Simulation summary

At the r²SCAN+rVV10 level, a surface Si atom (bonded to 3 Co and 2 Si, and to C of the adsorbate; 0.1 Å below the adsorbate-free surface's top heavy atom) beside intact adsorbed CF3COOH on uncovered (111) face of CoSi₂ with a terminal silicon–cobalt–silicon trilayer (coverage 0.91 per nm²) (remark: at best metastable, as a reacted form is lower) shows a min. Si-Co bond distance of 2.32 Å, a longest Si–Co bond of 2.41 Å, a shortest Si–Si bond length of 2.50 Å, a longest Si-Si bond distance of 2.51 Å and a Si–C bond length to the adsorbate of 2.03 Å.